Simulation summary

am-InGaZnO4, In atom (bonded to 6 O; 3.58 Å from the defect) at an O vacancy (charge 0; the missing O was bonded to 3 In and 1 Ga; nearest metals In at 1.7 Å, In at 2.2 Å, Ga at 2.2 Å, In at 2.3 Å and Ga at 3.5 Å)
functional: HSE06 on r2SCAN geometries
remark: such values missed their lab check, which had only other elements; a learned potential made the glass; it may ionize in a larger cell
C_Q (e²qQ/h) of ¹¹⁵In: 253 MHz